compound	space group	system	method	result
trigonal Sn3Bi2Se6 (tin bismuth selenide)	P-31m	-	r2SCAN+rVV10	formation energy -0.36 eV/atom
trigonal Bi2STeCl2	P3m1	+2% uniaxial strain along [0001], other dimensions held	LDA	computed band gap 0.90 eV